Simulation summary

At the ωB97M-V//r2SCAN+rVV10 level, the reaction La* + 3 Cl* + 3 NH3(g) → La vacancy + La(NH2)3(g) + 3 HCl(g) at a top La atom (originally bonded to 8 Cl) on LaCl3(10-10) (1.96 nm² cell) (remark: r2SCAN+rVV10 missed its lab check on which materials etch) shows an overall reaction energy per atom removed of 9.95 eV. At the rev-vdW-DF2//r2SCAN+rVV10 level, the etch reaction CdF2(s) + 2 CH3OH(g) → Cd(OCH3)2(g) + 2 HF(g) of periodic bulk crystal of CdF2 (Fm-3m) (remark: only r2SCAN+rVV10 has a lab check's verdict) shows an overall reaction energy per atom removed of 3.28 eV. According to rev-vdW-DF2//r2SCAN+rVV10, the reaction In* + 3 F* + 2 iPrOH(g) → In vacancy + InF(OiPr)2(g) + 2 HF(g) at a top In atom (originally bonded to 3 O and 3 F) on fluorinated bixbyite In2O3(111), F areal density 3.4 × 10¹⁴ cm⁻² (1.78 nm² cell) (remark: r2SCAN+rVV10 missed its lab check on which materials etch) has an overall reaction energy per atom removed of 5.91 eV. At the rev-vdW-DF2//r2SCAN+rVV10 level, the reaction Ga* + 3 F* + HCOOH(g) → GaF2(HCOO)(g) + HF(g) at the added Ga atom (originally bonded to 6 F) on GaF3(01-12) with a single extra GaF3 formula unit (2.01 nm² cell) (remark: r2SCAN+rVV10 missed its lab check on which materials etch) shows an overall reaction energy per atom removed of 1.77 eV.